Computed values

Within rev-vdW-DF2, a two-dimensional structure of Sn2BiSb3Te8 (Pm, No. 6) (2-layer slab) is found to have a mean electron mass of 0.10 electron masses.
Within PBEsol, GaLuIn2O6 (R3) is found to have a mean electron mass of 0.25 electron masses.
Within r²SCAN, K2MgZnF6 (Fm-3m, No. 225) is found to have a mean electron mass of 0.54 electron masses.
Within MS2, a two-dimensional structure of BN (P-6m2, No. 187) (2-layer slab) is found to have a mean electron mass of 0.50 electron masses.
In experiments on Bi2Se3 (R-3m), the electron mass is 0.15 m_e (trigonal, density-of-states). Within r2SCAN+D3(BJ), alpha-Bi2Se3 is found to have a mean electron mass of 0.15 electron masses.
Within rVV10, Th2SeS5 (Pm, No. 6) (remark: doubtful) is found to have a mean electron mass of 0.51 electron masses.
Within PBEsol, Be2Zn4Te2SSe3 (Cm, No. 8) is found to have a mean electron mass of 0.17 electron masses.
Within rev-vdW-DF2, a two-dimensional structure of 2H-MoTe2 (P6_3/mmc, No. 194) (thickness 1 layer) is found to have a mean electron mass of 0.58 electron masses.
In2TeSe (P3m1) was studied in r2SCAN+D3(BJ), where its mean electron mass equals 0.10 electron masses.
A two-dimensional structure of Sb4SeTe5 (P2/m, No. 10) (thickness 1 layer) was studied in RPBE+D3, where its mean electron mass equals 0.11 electron masses.
KLiBi2Al2Ta2O12 (I4mm) was studied in PBEsol (remark: doubtful), where its mean electron mass equals 0.42 electron masses.
Within PBEsol, CaMgGe4O10 (P1, No. 1) is found to have a mean electron mass of 0.33 electron masses.
Within PBEsol+D3(BJ), a two-dimensional structure of As2S3 (P-1, No. 2) (2-layer slab) is found to have a mean electron mass of 1.42 electron masses.
Within PBE, InGaAlN3 (Cm, No. 8) is found to have a mean electron mass of 0.15 electron masses.
Within PBEsol, BaSrPb2O6 (Imm2, No. 44) is found to have a mean electron mass of 0.46 electron masses.
Within PBE+D3(BJ), WMo2S3Se3 (Cm, No. 8) (remark: doubtful) is found to have a mean electron mass of 0.60 electron masses.
Within r2SCAN+D3(BJ), WSeTe (P-3m1, No. 164) (remark: doubtful: the gap is so narrow that the bands may be inverted) is found to have a mean electron mass of 0.70 electron masses.
Within PBE, YScIn4Al2N8 (Fmm2) is found to have a mean electron mass of 0.11 electron masses.
K2PdBrCl3 (Amm2, No. 38) was studied in PBEsol, where its mean electron mass equals 0.89 electron masses.
Within PBE, Ga4AlAs5 (Cm) is found to have a mean electron mass of 0.03 electron masses.
Within PBEsol, ScGa2In3N6 (C2/m, No. 12) is found to have a mean electron mass of 0.14 electron masses.
Within r²SCAN, BaCaZr2O6 (I-42m) (remark: doubtful: the result may have an error that comes from the set-up or the analysis) is found to have a mean electron mass of 1.28 electron masses.
Y4O4Br3Cl (I4mm, No. 107) was studied in PBE, where its mean electron mass equals 0.60 electron masses.
A sheet of Zr2PtSe2S4 was studied in r²SCAN, where its mean electron mass equals 0.84 electron masses.
Within PBEsol, Y3NbO7 (Cmcm, No. 63) (remark: doubtful) is found to have a mean electron mass of 1.98 electron masses.
Within LDA, a two-dimensional structure of MoSeTe (Pmma, No. 51) (thickness 1 layer) is found to have a mean electron mass of 0.60 electron masses.
Within PBE+D3, PbSnI6 (R3, No. 146) is found to have a mean electron mass of 1.09 electron masses.
Within PBEsol, Lu6AlGaO12 (R-3, No. 148) is found to have a mean electron mass of 0.43 electron masses.
Within rev-vdW-DF2, ScIn2Ga3N6 (Cm) is found to have a mean electron mass of 0.14 electron masses.
Al6P4SbAs (Cm) was studied in LAK (remark: doubtful), where its mean electron mass equals 0.35 electron masses.
Within PBEsol, Mg4SnSi3N8 (P3m1) is found to have a mean electron mass of 0.23 electron masses.
Within GLLB-SC, a sheet of SnZnS2 (R3m) (1 layer) is found to have a mean electron mass of 0.61 electron masses.